## monoclinic (P21/c) Hf0.5Zr0.5O2 with La on 3.12% of the cation sites, Ga on 3.12% of the cation sites and compensating vacancies on 1.56% of the O sites, stress-free, one quasi-random Hf15Zr15LaGaO63 cell
PBEsol results
remark: not checked against measurements
mean optical permittivity: 5.10

## bixbyite In2O3 in Ia-3, N on O's site next to Sn on In's site, charge 0, on the In site with 6 O at 2.18 Å, atom: Sn with 1 N at 2.07 Å and 5 O at 2.12 to 2.13 Å, part of the defect
r2SCAN ΔSCF results
remark: such values missed their lab check, which had only other elements
core-level Sn 3d binding-energy shift (relative to Sn on In's site at charge +1): -0.73 eV
initial-state part of the Sn 3d shift (relative to Sn on In's site at charge +1): -0.61 eV
final-state (screening) part of the Sn 3d shift (relative to Sn on In's site at charge +1): -0.12 eV

## amorphous In-Ga-O with In:Ga = 1:1, O atom (bonded to 2 In and 2 Ga at 1.82 to 2.45 Å), defect-free quenched configuration #1
r2SCAN with semicore states results
remark: such values missed their lab check; a learned potential made the glass
quadrupole coupling C_Q of ¹⁷O: -2.86 MHz

## In-Ga-Zn oxide (amorphous, 1:1:2 metal atomic ratio), Zn atom (bonded to 4 O; 3.11 Å from the defect) at interstitial H (charge -1; as a hydroxyl; nearest metals Ga at 2.5 Å, In at 2.7 Å, Ga at 2.8 Å, In at 3.0 Å and Zn at 3.1 Å)
LAK on r2SCAN geometries results
remark: such values missed their lab check; a learned potential made the glass; the structure isn't a minimum in HSE06; metals trap two of the electrons, and in HSE06 such forms are almost never as stable as charge +1; includes a lasting rearrangement of the glass
quadrupole coupling C_Q of ⁶⁷Zn: -13.8 MHz

## amorphous solid Al5W, melt-quenched, static structure
r2SCAN + Kubo-Greenwood on PBEsol geometries results
remark: this method missed its lab check on glasses; a learned potential made the glass
residual resistivity: 148 μΩ cm

## bilayer of MoSSe (Se-Mo-S from the bottom) on WSe2 midway between AbA BcB and AbA CaC stacking, stacking sequence read from the bottom up, capital letters denote anions, lattice-matched by strain
optB86b-vdW results
remark: not checked against measurements; sensitive to the choice of valence shells
energy relative to AbA BcB stacking: 15.46 meV per unit cell
interlayer spacing between the facing atomic planes: 3.324 Å

## the gas-phase dissociative electron attachment e⁻ + Ge(CH2Ph)Cl3 → GeCl3⁻ + CH2Ph
r2SCAN-D4//ωB97X-D3(BJ) results
remark: not checked against measurements
thermochemical threshold energy at 0 K: -1.19 eV

## otherwise saturated H/Si(111) surface, reaction CH3* + H* → CH4(g) (recombinative desorption) at two neighbouring top atoms (Si-CH3 and Si-H), lateral cell size 1.15 nm²
transition-state theory on r2SCAN+rVV10 results
remark: this method missed its lab check on barriers; a state with two lone dangling bonds may have a lower, spin-polarized form
log10 of the rate constant of crossing the barrier in s⁻¹ (400 °C): -9.7
log10 of the rate constant of crossing the barrier in s⁻¹ (600 °C): -4.5
log10 of the rate constant of crossing the barrier in s⁻¹ (800 °C): -1.1
log10 of the rate constant of crossing the barrier in s⁻¹ (1000 °C): 1.1

## monoclinic (P21/c) Hf0.5Zr0.5O2 with Ce on 6.25% of the cation sites, clamped to the polar phase's (001) plane at 0% biaxial strain, in its own lowest orientation, one quasi-random Hf15Zr15Ce2O64 cell
HSE06 on r2SCAN+rVV10 geometries results
remark: not checked against measurements
calculated band gap (counting any defect levels): 4.2 eV

## cubic aluminium nitride (AlN) in No. 216, S substituting for N at an intrinsic stacking fault (ISF) on (111), q = +1
r2SCAN (VASP) results
Bader charge of S (on the site nearest the fault plane): -1.7 e
shortest S-Al distance (on the site nearest the fault plane): 2.202 Å
displacement of S off its site (on the site nearest the fault plane): 0.02 Å
Bader charge of S (far from the fault): -1.7 e
shortest S-Al distance (far from the fault): 2.202 Å
displacement of S off its site (far from the fault): 0.02 Å

## conversion of the ring substituent C(CH)(CH3) to C(C)(CH3) in adsorbed cyclo[C(C(CH)(CH3))CHCHC(CH3)CHCH], with release of H* onto Ru(0001)
harmonic transition-state theory on optB88-vdW//rev-vdW-DF2 results
remark: the same calculation in rev-vdW-DF2 missed its lab check on barriers
log10 of the forward rate constant in s⁻¹ (200 °C): 9.9
log10 of the forward rate constant in s⁻¹ (300 °C): 10.5
log10 of the forward rate constant in s⁻¹ (400 °C): 10.9
log10 of the backward rate constant in s⁻¹ (300 °C, per site at unit coverages): 8.0

## amorphous-phase Hf2Si2O5N2, reaction Hf-N + NH3 → Hf-NH2 + H-N of one molecule with one Hf-N bond, mean value for 3 representative bonds
PBE0-D3(BJ) on r2SCAN+rVV10 geometries results
remark: barely checked against measurements; a learned potential made the glass; probably about 0.2 eV too low, to judge by coupled cluster on molecules; the search is unsure in glasses with a metal; at some sites the attacked bond doesn't fully break; at some sites a higher saddle may lie on the way; at some sites it includes a lasting rearrangement of the glass
transition-state energy (relative to the free gas and the empty glass): 1.72 eV